Simulation summary

TiMoN(110) surface in I41md, #109, 7.4 Å thin film; r²SCAN; vacuum work function 3.46 eV
Sr3ZnIn(001) surface in Cmcm, #63, 11.3 Å thin film; r2SCAN+D3(BJ)-ATM+SOC; vacuum work function 2.87 eV
BaMgAu, (101) surface slab, ~12 Å thick, indexed on the ordered crystal's axes; BEEF-vdW; vacuum work function 3.58 eV
Zr2Nb2C3(11-20) surface in R-3m, #166, 6.4 Å thin film; HSE06; vacuum work function 3.20 eV
HfNiAuAl(10-10) surface in P-3m1, #164, 3.7 Å thin film; r2SCAN+rVV10; vacuum work function 3.94 eV
ScPt4Al3(11-20) surface in R-3m, #166, 10.7 Å thin film; HSE06; vacuum work function 4.73 eV
Pd3Te2 in R32, (0001) surface, 7.9 Å film; SG4; vacuum work function 4.99 eV
clinocervantite (antimony dioxide), (001) face, 3.9 Å thin film; LDA (remark: doubtful); vacuum work function 6.13 eV